{"compound": "AlP (F-43m) with Se on 1.56% of the P sites (3.8×10²⁰ cm⁻³)", "system": "periodic array of neutral dopants, at the undoped r2SCAN lattice, no spin-orbit coupling", "method": "TASK on r2SCAN geometries", "remark": "the same calculation in HSE06 missed its lab check", "m*e,opt of the undoped host in the RBA at matched carrier density [m0]": 0.374, "bare plasma energy for the same number of electrons in the rigid bands of the undoped host [eV]": 1.18}